First-principles data

| Crystal | Space group | Method | Formation energy [eV per atom] | lab value |
|---|---|---|---|---|
| Sc₅Co₂In₂Ga | P4/mbm | r²SCAN | -0.39 | - |
| Tm₃Ni₆Si₂ | Im3̄m | r²SCAN | -0.71 | - |
| Ca₂Pd₂Au₁₅ | R3̄m | r²SCAN | -0.28 | - |
| La₆RhAl₂ | P6̄2m | r²SCAN | -0.37 | - |
| Mg₂Ti₄O₉ | P3̄c1 | r²SCAN+U | -3.19 | - |
| K₂ZnTiSe₄ | I4̄ | r²SCAN+rVV10 | -1.22 | - |
| LaEuI₄ | C2/c | r²SCAN+rVV10 | -1.76 | - |
| Mg14NiFeO16 | P4/mmm | r²SCAN+U | -2.83 | - |
| V₂Ni₃Rh₃ | Pmmm | r²SCAN | -0.30 | - |
| BaCuGa₂Si | Imm2 | r²SCAN | -0.35 | - |
| HfFe₂P₂ | P2₁/m | r²SCAN | -0.67 | - |
| BiCu₂RuO₆ | C2/c | r²SCAN | -0.91 | - |
| bischofite (MgCl₂·6H₂O) | - | r²SCAN+rVV10 | -1.28 | formation enthalpy -2499 kJ/mol for MgCl2(H2O)6 (bischofite, 298 K) |
| Rb₄U₃O₈(AsO₄)₂ | P2₁/m | r²SCAN | -2.59 | - |
| NiMn₂S₄ | Fd3̄m | r²SCAN | -0.82 | - |
| calcite-type vanadium borate | - | r²SCAN+U | -2.64 | - |
| AuZn2Sn | Cm | r²SCAN | -0.01 | - |
| Ti₆MoRh₅ | Cmmm | r²SCAN | -0.75 | - |
| Pt₉GaSn₂ | P4/mmm | r²SCAN | -0.42 | - |
| NbCo₈ | I4/mmm | r²SCAN | 0.06 | - |
| ZrNiIrZn | I4̄m2 | r²SCAN | -0.57 | - |
| GdB₆O₉(OH)₃ | R3c | r²SCAN | -2.46 | - |
| LiTl2TbCl6 | P21/c | r²SCAN+rVV10 | -2.02 | - |
| Cs₂LiGeCl₅ | Cmc2₁ | r²SCAN+rVV10 | -1.82 | - |
| Sr2Au15Sb2 | R-3m | r²SCAN | -0.28 | - |
| Ni₂PdSb | Pmmn | r²SCAN | -0.16 | - |
| Mg₂Ta₂Ir₃ | R3̄m | r²SCAN | -0.56 | - |
| C₃H₉ClN₂O₂ | P2₁ | r²SCAN+rVV10 | -0.55 | - |
| K2MoO3(SeO3) | P21/c | r²SCAN | -1.85 | - |
| Lu2Zr2O7 | C2/m | r²SCAN | -3.68 | - |
| BiMg₃₀FeO₃₂ | P4/mmm | r²SCAN+U | -2.85 | - |
| Y₂Pd₄GaSn₃ | P4̄m2 | r²SCAN | -0.76 | - |